Computed values

| formula | theory | remark | energy at the lower step edge relative to the terrace [eV] |
|---|---|---|---|
| one adsorbed Cu atom at an A-type step (square microfacet) of Cu(111) with an alternating Cu–Bi step edge | RPBE | the adatom is metastable, as it's lower once it enters or rearranges the surface; the added element's arrangement is assumed | -0.361 |
| Ru monomer at a B step, the kind with triangular microfacets, on Ru(0001) | RPBE | functionals disagree on its spin | -0.489 |
| one adsorbed Ir atom at an A-type step (square microfacet) of Ir(111) with an alternating Ir–Co step edge | RPBE | the adatom is metastable, as it's lower once it enters or rearranges the surface; the added element's arrangement is assumed | -1.245 |
| one adsorbed Rh atom at a B-type step (triangular microfacet) of Rh(111) with an alternating Rh–Ti step edge | r²SCAN+rVV10 | the adatom is metastable, as it's lower once it enters or rearranges the surface; the slab's magnetism may be an artefact; the added element's arrangement is assumed | -1.038 |